First-principles data

hybrid DFT (HSE06) gives monoclinic Au3Sn6BiSb2 (space group C2/m) (-0.75% uniaxial strain along [001]) a calculated energy gap of 0.00 eV.
MS-PBEl gives infinite-layer CaCuO2 (+0.8% biaxial strain in the (110) plane) a calculated energy gap of 0.00 eV. Experiment gives unstrained CaCuO2 (P4/mmm) a band gap of 1.5 eV.
DFT (PBEsol) gives tetragonal In4N2PAs (space group I-42m) a calculated energy gap of 0.00 eV.
HISS predicts that SnMoS2Se2 (space group P-6m2) has a calculated energy gap of 0.62 eV.
HISS predicts that tetragonal NaLiCuPS4 (space group I-4) (+1.6% biaxial strain in the (001) plane, other dimensions held) has a calculated energy gap of 3.71 eV.
mTASK predicts that cubic CeO2 has a calculated energy gap of 2.53 eV. In the lab, it shows a band gap of 3.19 eV.
HISS+SOC predicts that rhombohedral CdZn4Se2Te3 (space group R3m) (+2% uniaxial strain along [1-100]) has a calculated energy gap of 1.16 eV.
PBEsol+DMFT predicts that orthorhombic MgPd5 (space group Cmmm) has a calculated energy gap of 0.00 eV.
DSH predicts that monoclinic CaAl2O4 (space group P2_1/m) (-1.6% biaxial strain in the (001) plane) has a calculated energy gap of 8.75 eV.
hybrid DFT (HSE06) predicts that rhombohedral BaHfAs2 (space group R-3m) has a calculated energy gap of 0.00 eV.
r2SCAN+D4 gives CaBiO2I (space group I4mm) a calculated energy gap of 2.50 eV.
hybrid DFT (HSE06) gives yavapaiite-type BaGeP2O8 (space group C2/m) a calculated energy gap of 6.55 eV.